DFT results

Sn4S5 in I4/m, (001) surface, 11.1 Å film by r2SCAN -> surface energy per unit area 0.21 J m⁻²
(001) TlCdBr₃ surface in Pnma, no. 62, slab thickness = 7.6 Å by HSE06 -> valence band maximum below the vacuum level 7.03 eV